Simulation summary

## Mg4 O9 V2 [P-3c1, trigonal]
HSE06 results
clamped-ion dielectric permittivity ε(∞): 4.23
index of refraction (n): 2.06
linear birefringence: 0.002
normal-incidence reflectivity from ε_∞: 0.119
electronic polarizability α_e: 18.4 Å³ per formula unit

## Au1 F4 [Fdd2, orthorhombic]
r2SCAN and HSE06 results
clamped-ion dielectric permittivity ε(∞): 3.92
ionic permittivity: 1.40
index of refraction (n): 1.98
linear birefringence: 0.410
normal-incidence reflectivity from ε_∞: 0.108
electronic polarizability α_e: 8.18 Å³ per formula unit